* monoclinic Se (selenium) [C2/m], 4.5 GPa: DFT-r2SCAN (remark: doubtful: the k-mesh, or the interpolation on it, may be too coarse) average DOS within approximately ±0.2 eV of the Fermi level 0.084 states/eV per atom
* trigonal ReSSe [P-3m1]: DFT-PBE average DOS within approximately ±0.2 eV of the Fermi level 0.743 states/eV per atom
* orthorhombic InYB2N4 [Pmm2]: DFT-PBE average DOS within approximately ±0.2 eV of the Fermi level 0.046 states/eV per atom
* rhombohedral YZrS2 [R-3m], 3 GPa: DFT (LDA) average DOS within approximately ±0.2 eV of the Fermi level 0.460 states/eV per atom, average vF 7.528 10⁵ m/s